Simulation summary

## Bi3Co deposited on a-HfO2
r²SCAN results
remark: a learned potential made the glass; this method failed a lab check: effective work function on HfO₂
effective work function: 4.385 eV

## crystalline IrW deposited on a-Al2O3, with 4.5 O/nm² at the interface
r²SCAN results
remark: a learned potential made the glass; this method failed its lab check
effective work function: 5.207 eV